DFT results

a-InGaZnO4 at a low density of 4.75 g/cm³, In atom (bonded to 5 O at 2.04 to 2.24 Å), quenched structure 8, no defects by HSE06 on r2SCAN geometries (remark: such values missed their lab check, which had only other elements; a learned potential made the glass) → ¹¹⁵In NMR quadrupolar coupling parameter C_Q -106 MHz